Simulation summary

- clean TiN(100) surface, bis(ethylcyclopentadienyl)ruthenium adsorbed on a full inhibitor layer of CF3C2H4SH (bound by CF3C2H4SH → C3H4SF3* + ½ H2; 5.6 per nm²), in-plane cell area 1.78 nm², pressure of the gas 10 Pa: transition-state theory on rev-vdW-DF2//r2SCAN+rVV10 (remark: not checked against measurements; with estimated vibrations) log10(equilibrium coverage) of the molecularly adsorbed species at 250 °C, as a fraction of sites and with reactions neglected -9.1
- amorphous HfO2 film surface with an areal OH density of 6.7/nm², reaction [C6H4N3]* + Hf(NMe2)4 → NMe2* + [C6H4N3]Hf(NMe2)3* (Hf(NMe2)4 = tetrakis(dimethylamido)hafnium) at a full inhibitor layer of benzotriazole (bound by benzotriazole + OH* → C6H4N3* + H2O; 4.2 per nm²), in-plane cell area 1.19 nm², pressure of the gas 10 Pa: transition-state theory on r2SCAN+rVV10 (remark: not checked against measurements; a product has no bond to the surface, and might desorb; from a constrained structure, not a true saddle; one patch of a glass that a learned potential made; with estimated vibrations) log10 of the net turnover frequency in s⁻¹ at 150 °C, neglecting competing reactions -28.4, log10 of the net turnover frequency in s⁻¹ at 250 °C, neglecting competing reactions -24.5, log10 of the net turnover frequency in s⁻¹ at 350 °C, neglecting competing reactions -21.8
- clean Ru(0001) surface, reaction [C4H9S]* + Hf(MeCp)2Me2 → Me* + [C4H9S]Hf(MeCp)2Me (Hf(MeCp)2Me2 = dimethylbis(methylcyclopentadienyl)hafnium) at a full inhibitor layer of butanethiol (bound by BuSH → C4H9S* + ½ H2; 5.7 per nm²), surface cell area 1.57 nm²: r2SCAN+rVV10 (remark: not checked against measurements; a structure isn't fully relaxed; an inhibitor lifts off the surface, over an unknown barrier; from a constrained structure, not a true saddle) TS energy relative to separated reactants 3.38 eV, activation energy from the adsorbed state 3.97 eV
- amorphous SiO2 film surface with an areal OH density of 4.1/nm², bis(ethylcyclopentadienyl)ruthenium adsorbed on a full inhibitor layer of phenol (bound by phenol + OH* → C6H5O* + H2O; 4.1 per nm²), less one molecule per cell,, in-plane cell area 1.45 nm², pressure of the gas 10 Pa: transition-state theory on r2SCAN+rVV10 (remark: not checked against measurements; one patch of a glass that a learned potential made; the slab has a lower form; with estimated vibrations) log10(equilibrium coverage) of the molecularly adsorbed species at 250 °C, as a fraction of sites and with reactions neglected -6.4
- clean Cu(100) surface, reaction Ru(tmm)(CO)3 → Ru(tmm)(CO)2* + CO* (Ru(tmm)(CO)3 = tricarbonyl(trimethylenemethane)ruthenium) at a full inhibitor layer of (dimethylamino)trimethylsilane (bound by SiMe3(NMe2) → SiC5H14N* + ½ H2; 2.0 per nm²), less one molecule per cell,, in-plane cell area 1.01 nm², pressure of the gas 10 Pa: transition-state theory on rev-vdW-DF2//r2SCAN+rVV10 (remark: not checked against measurements; with estimated vibrations) E_a(from adsorbed state, 250 °C) in the Arrhenius rate law 0.31 eV, log k (base 10, k in s⁻¹) for the surface reaction from the adsorbed state at 250 °C 10.1, base-10 logarithm of the reverse rate coefficient in s⁻¹ at 250 °C 5.2, log10 of the forward rate per site in s⁻¹ at 250 °C, ignoring the reverse reaction 4.0
- bare W(110), reaction [C4H9S]* + MoF6 → F* + [C4H9S]MoF5* at a full inhibitor layer of butanethiol (bound by BuSH → C4H9S* + ½ H2; 6.1 per nm²), 1.48 nm² cell, gas at 10 Pa: transition-state theory on rev-vdW-DF2//r2SCAN+rVV10 (remark: not checked against measurements; each molecule is taken to wait as the bound ion; from a constrained structure, not a true saddle; the adsorbed precursor is ionized, so this holds only at about one per cell; the top may be a constrained point on the way into the layer; with estimated vibrations) log k (base 10, k in s⁻¹) for the surface reaction from the adsorbed state at 400 °C -7.8
- amorphous Si3N4 with 4.3 NH2 and 4.3 NH per nm², reaction N-H* + MoCp2H2 → N-MoH2(C5H5)* + CpH (MoCp2H2 = bis(cyclopentadienyl)dihydridomolybdenum) at a full inhibitor layer of acetic acid (bound by AcOH + NH2* → C2H3O2* + NH3; 4.3 per nm²), 1.16 nm² cell, gas at 10 Pa: transition-state theory on optB88-vdW//r2SCAN+rVV10 (remark: not checked against measurements; from a constrained structure, not a true saddle; its edge-sharing tetrahedra may be unusually reactive; one patch of a glass that a learned potential made; other bonds change too; the slab has a lower form; with estimated vibrations) log10 of the net turnover frequency in s⁻¹ at 150 °C, neglecting competing reactions -27.6, log10 of the net turnover frequency in s⁻¹ at 250 °C, neglecting competing reactions -22.7, log10 of the net turnover frequency in s⁻¹ at 350 °C, neglecting competing reactions -19.3
- 0.50 ML O/Mo(110) in the (2×1) phase (3-fold hollow sites), tetrakis(dimethylamido)hafnium adsorbed on a full inhibitor layer of aniline (bound by aniline → C6H6N* + ½ H2; 3.9 per nm²), in-plane cell area 1.82 nm², pressure of the gas 10 Pa: transition-state theory on rev-vdW-DF2//r2SCAN+rVV10 (remark: not checked against measurements; with estimated vibrations) log10(equilibrium coverage) of the molecularly adsorbed species at 250 °C, as a fraction of sites and with reactions neglected -9.7
- Si(100)-(2×1), with one Cl on each dimer atom, methoxo(methyl)bis(methylcyclopentadienyl)hafnium adsorbed, 1.18 nm² cell, gas at 10 Pa: transition-state theory on optB88-vdW//r2SCAN+rVV10 (remark: not checked against measurements) log10(equilibrium coverage) of the molecularly adsorbed species at 250 °C, as a fraction of sites and with reactions neglected -7.4